First-principles data

Crystal, Space group, Case, Theory, Remark, Result
clausthalite (PbSe), -, "molybdenum-for-lead substitution, at the chemical-potential limit giving the lowest formation energy, Δμ(Mo) = 0 eV, Δμ(Pb) = -0.2 eV (elemental references)", r²SCAN+rVV10 with HSE06 band edges, not checked against measurements, formation energy with Fermi level at valence band top (charge +2) 0.88 eV; formation energy with Fermi level at valence band top (charge +1) 0.91 eV; formation energy with Fermi level in mid gap 1.27 eV
Ir, Fm-3m, "Hf randomly substituted for Ir, defect-to-lattice-site ratio 12.0:100", PBEsol, -, density of states at the Fermi level 0.83 states/(eV atom)
substitutional Ir at a site 4.0 Å below the Rh(110) surface, -, -, RPBE on rescaled rev-vdW-DF2 geometries, the same calculation in rev-vdW-DF2 missed its lab check on pure metals, "substitution energy (Ir taken from solid Ir, Rh returned to solid Rh) -0.06 eV; segregation energy (from the like site 5.2 Å deep, negative if this site is favored) -0.01 eV"
polar orthorhombic (Pca21) Hf0.25Zr0.75O2 with Mg on 3.12% of the cation sites and compensating vacancies on 1.56% of the O sites, -, "stress-free, one quasi-random Zr24Hf7MgO63 cell, uniform polarization reversal with oxygen crossing the cation planes, through Pbcm", r²SCAN+rVV10, this method missed its lab check; real films switch at far lower fields, intrinsic coercive field from the path's steepest slope (forward) 14.3 MV/cm; intrinsic coercive field from the path's steepest slope (backward) 14.4 MV/cm
low quartz (SiO2), -, "complex of interstitial fluorine and a zirconium-for-silicon substitution, charge 0, spin 1/2, about C1 symmetry, nucleus: Zr with 4 O at 1.91 to 2.16 Å and 1 F at 2.07 Å, part of the defect, 2.16 Å from the atom with the most spin", HSE06, "the sign means little, as η is near 1", quadrupole coupling eQVzz/h of ⁹¹Zr -31.0 MHz; field-gradient asymmetry η 0.91
zinc-blende GaP, -, "cobalt interstitial migration, path: the lowest for long-range travel, charge +1", r2SCAN, a rival form or path lies close; not checked against measurements, migration volume (positive if pressure raises the barrier) 5.0 Å³; slope of the migration barrier with tensile biaxial strain in the (001) plane (minimum over orientations) -38 meV/%; slope of the migration barrier with tensile biaxial strain in the (001) plane (maximum over orientations) -28 meV/%; slope of the migration barrier with tensile strain under uniaxial stress along [110] (minimum over orientations) -25 meV/%; slope of the migration barrier with tensile strain under uniaxial stress along [110] (maximum over orientations) -11 meV/%
TiSi2, Cmcm, "Sn dissolved, rich limits from the elemental reference phases or the onset of spontaneous vacancy formation, neglecting secondary compound phases", r2SCAN, not checked against measurements, "equilibrium activation energy of diffusion as an interstitial, from its most stable site (Ti-rich) 7.51 eV; equilibrium activation energy of diffusion as an interstitial, from its most stable site (Si-rich) 6.80 eV"
TiB2, P6/mmm, "indium diffusion by exchange with a vacancy, Ti-site substitutional–vacancy pair, vacancy also on the Ti site", optB86b-vdW on r²SCAN geometries, not checked against measurements; activation energies built on it missed their lab check, migration barrier (within the (001) plane) 5.59 eV; upper bound on the migration barrier (in all three dimensions) 8.66 eV; top of the highest hop in which the guest moves (above the lowest guest-vacancy pair) 1.20 eV